DFT results

Formula	Symmetry	System	Theory	Remark	Result
reaction Ir(MeCp)(chd)* → Ir(cyclo[CH2CHCHCHCHCH])(MeCp)* + H* on Ir(111) precovered with 5.6 NH per nm²	-	1.61 nm² cell, chd: 1,3-cyclohexadiene	harmonic transition-state theory on RPBE//rev-vdW-DF2	the layer has a lower arrangement that the search missed; the search may have missed a lower arrangement of the layer; may be too fast, as any rise to the separated fragments isn't counted	log10 of the unblocked reaction probability per gas-surface encounter at 300 °C (no blocking by the layer) -22.0
Al₃O₃N glass	-	reaction Al-O + H2O → Al-OH + H-O of one molecule with one Al-O bond, at one 1.85 Å bond picked for a low transition state, with the attacked Al bonded to 4 O and 1 N, and the leaving O to 3 Al at angles of 132° and 139° to the bond	transition-state theory on r2SCAN+rVV10	not checked against measurements; a learned potential made the glass; other bonds change too; the search is unsure in glasses with a metal; includes the molecule's move from another atom, where it may react more easily; rough, as the saddle's unstable mode wasn't resolved; a higher saddle may lie on the way; no tunnelling or back reaction	base-10 logarithm of the unimolecular rate constant in s⁻¹ for reaction of the pre-reactive complex at 400 °C 12.0; base-10 logarithm of the unimolecular rate constant in s⁻¹ for reaction of the pre-reactive complex at 900 °C 12.3
CuBa	P6₃/mmc	r2SCAN structure	r2SCAN + SOC + Boltzmann transport with a constant mean free path	not checked against measurements; without dispersion, so weakly bound layers or chains may lie too far apart	orbital contribution to the transverse MR ratio (3-axis avg., B·λ = 100 T·nm) 4.8 %; orbital contribution to the transverse MR ratio (3-axis avg., B·λ = 1000 T·nm) 87 %; orbital magnetoresistance with field parallel to current (average of three axes, B times mean free path = 100 T nm) 1.8 %; orbital magnetoresistance with field parallel to current (average of three axes, B times mean free path = 1000 T nm) 24 %
an adlayer of SiH on Ni/Si-terminated NiSi(111)	-	1.16 nm² cell	RPBE//rev-vdW-DF2	not checked against measurements	mean energy of formation per adsorbate from SiH₄(g) and H₂(g) at 0.9 per nm² -0.75 eV; mean energy of formation per adsorbate from SiH₄(g) and H₂(g) at 2.6 per nm² -0.74 eV; mean energy of formation per adsorbate from SiH₄(g) and H₂(g) at 7.8 per nm² -0.15 eV; mean energy of formation per adsorbate from SiH₄(g) and H₂(g) at 10.4 per nm² -0.04 eV; mean energy of formation per adsorbate from SiH₄(g) and H₂(g) at 12.1 per nm² 0.06 eV
gas-phase reaction GeMe3(NHiPr) → GeMe3 + NHiPr	-	-	r2SCAN-D4//PBE0-D3(BJ)	not checked against measurements	BDE at 298 K 317.6 kJ/mol
Si(110), with one H on each top Si atom versus amorphous SiO2 with 4.1 OH per nm²	-	initial uptake of PCl3 with no inhibitor, precursor at 10 Pa	transition-state theory on optB88-vdW//r2SCAN+rVV10 (no better than guessing on published processes)	r2SCAN+rVV10 missed its lab check on sticking probabilities; first steps on ideal surfaces, not a film's selectivity; one patch of a glass that a learned potential made; the slab has a lower form; this approach missed its lab check on selectivity	log10 of the uptake rate on H-terminated Si(110) over that on SiO2 (400 °C) -5.6; log10 of the uptake rate on H-terminated Si(110) over that on SiO2 (500 °C) -4.8; log10 of the uptake rate on H-terminated Si(110) over that on SiO2 (600 °C) -4.2
Br substituting for one Ta atom at a depth of 4.6 Å in Ta(110)	-	-	rev-vdW-DF2	this method missed its lab check on pure metals	formation energy of substitutional Br on the Ta site relative to HBr(g) − 1/2 H₂(g) and Ta(s) 2.12 eV
polar Pca2₁ phase of Hf₀.₅Zr₀.₅O₂ with 3.12 cat.% Ti	-	stress-free, one quasi-random Zr16Hf15TiO64 cell, single domain, axis 1 the long one and 3 along the polarization as counted from fluorite	r2SCAN+rVV10	not checked against measurements	stiffness matrix element C44 92 GPa; stiffness matrix element C55 90 GPa; stiffness matrix element C66 132 GPa